Calculated properties

Calculations on NiPdIr4Si4 (space group C2/m) with HSE06 hybrid DFT yield an E_form of -0.67 eV per atom.